{"compound": "PbS2Zn", "space_group": "P4/mmm, tetragonal", "system": "on the lattice of PbZnSe2", "method": "PBEsol+D3(BJ)", "DOS near E_F (about ±0.2 eV) [states/eV per atom]": 0.208, "average band velocity magnitude at E_F [10⁵ m/s]": 6.304}
{"compound": "HfNiSi3", "space_group": "P2/m", "method": "DFT-r2SCAN", "DOS near E_F (about ±0.2 eV) [states/eV per atom]": 0.170}
{"compound": "BCaRu2Si2", "space_group": "P4/mmm, tetragonal", "method": "DFT (LDA)", "DOS near E_F (about ±0.2 eV) [states/eV per atom]": 0.337}
{"compound": "Co4SnU", "space_group": "F-43m, cubic", "method": "WC", "DOS near E_F (about ±0.2 eV) [states/eV per atom]": 1.251}
{"compound": "PdTa3", "space_group": "Cmmm, orthorhombic", "system": "at 12 GPa", "method": "DFT-HSE06", "DOS near E_F (about ±0.2 eV) [states/eV per atom]": 0.737, "average band velocity magnitude at E_F [10⁵ m/s]": 4.857}
{"compound": "AlNiPd3Sn", "space_group": "P-6m2, hexagonal", "method": "LDA+SOC", "DOS near E_F (about ±0.2 eV) [states/eV per atom]": 0.443}
{"compound": "BaIrO6Si", "space_group": "P312, trigonal", "system": "+6.75% shear strain between [0001] and [11-20]", "method": "v2-sregTM", "DOS near E_F (about ±0.2 eV) [states/eV per atom]": 0.344, "spin polarization P close to the Fermi level [%]": 42.44, "largest local magnetic moment (spin contribution) [Bohr magnetons]": 1.356}
{"compound": "B4Nb3", "space_group": "Immm, orthorhombic", "method": "OFR2", "DOS near E_F (about ±0.2 eV) [states/eV per atom]": 0.291}
{"compound": "Mg7Tl", "space_group": "P-6m2, hexagonal", "method": "DFT (LDA)", "DOS near E_F (about ±0.2 eV) [states/eV per atom]": 0.392}
{"compound": "Ta2W5", "space_group": "C2/m, monoclinic", "system": "+3% biaxial strain in the (001) plane", "method": "vdW-DF3-opt2", "DOS near E_F (about ±0.2 eV) [states/eV per atom]": 0.440}
{"compound": "ZrMnGe", "space_group": "I4/mmm", "system": "+0.75% uniaxial strain along [001]", "method": "DFT-PBEsol", "DOS near E_F (about ±0.2 eV) [states/eV per atom]": 0.725, "spin polarization P close to the Fermi level [%]": 26.19, "largest local magnetic moment (spin contribution) [Bohr magnetons]": 1.938, "magnetocrystalline anisotropy energy (positive for an easy axis) [meV/atom]": 0.111, "K_u [MJ/m³]": 1.120, "orbital magnetic moment of the most magnetic element [Bohr magnetons]": 0.014}
{"compound": "BaIn3Mg", "space_group": "I-4m2, tetragonal", "method": "MN15-L", "DOS near E_F (about ±0.2 eV) [states/eV per atom]": 0.337}
{"compound": "CaLaSn4", "space_group": "F-43m, cubic", "method": "DFT-PBEsol", "remark": "doubtful", "DOS near E_F (about ±0.2 eV) [states/eV per atom]": 0.746}
{"compound": "Gd2InO2", "space_group": "I4/mmm, tetragonal", "method": "WC", "DOS near E_F (about ±0.2 eV) [states/eV per atom]": 0.692, "spin polarization P close to the Fermi level [%]": -14.63, "largest local magnetic moment (spin contribution) [Bohr magnetons]": 6.865}
{"compound": "Hf2Ti3N5", "space_group": "I4/mmm", "method": "DFT-r2SCAN", "DOS near E_F (about ±0.2 eV) [states/eV per atom]": 0.382}
{"compound": "L12 Pt3Ti", "space_group": "Pm-3m, cubic", "system": "-1% uniaxial strain along [110]", "method": "vdW-DF3-opt2", "remark": "doubtful", "DOS near E_F (about ±0.2 eV) [states/eV per atom]": 0.465, "average band velocity magnitude at E_F [10⁵ m/s]": 2.383}
{"compound": "CoGaNi2", "space_group": "P4/mmm, tetragonal", "method": "vdW-DF-C09", "DOS near E_F (about ±0.2 eV) [states/eV per atom]": 1.114, "average band velocity magnitude at E_F [10⁵ m/s]": 2.069, "spin polarization P close to the Fermi level [%]": -63.07, "largest local magnetic moment (spin contribution) [Bohr magnetons]": 1.160}
{"compound": "AgIr5", "space_group": "P4/mmm, tetragonal", "method": "DFT-r2SCAN", "DOS near E_F (about ±0.2 eV) [states/eV per atom]": 0.860}
{"compound": "BaYCuNiO5", "space_group": "P4mm", "method": "LDA (VWN)", "DOS near E_F (about ±0.2 eV) [states/eV per atom]": 0.408}
{"compound": "AsGeLa4Te2", "space_group": "P2/m, monoclinic", "system": "+1% biaxial strain in the (010) plane", "method": "r²SCAN+SOC", "DOS near E_F (about ±0.2 eV) [states/eV per atom]": 0.333}
{"compound": "Pd2S6Sn", "space_group": "C2/m, monoclinic", "method": "rev-vdW-DF2", "DOS near E_F (about ±0.2 eV) [states/eV per atom]": 0.099}
{"compound": "HgMgSn2Te4", "space_group": "P2/m, monoclinic", "method": "OFR2", "DOS near E_F (about ±0.2 eV) [states/eV per atom]": 0.302}
{"compound": "BGa2InSb4", "space_group": "R3m, rhombohedral", "system": "at 2 GPa", "method": "DFT-r2SCAN", "DOS near E_F (about ±0.2 eV) [states/eV per atom]": 0.059}
{"compound": "O2SrTa", "space_group": "C2/m, monoclinic", "method": "DFT-r2SCAN", "DOS near E_F (about ±0.2 eV) [states/eV per atom]": 0.512, "average band velocity magnitude at E_F [10⁵ m/s]": 3.975}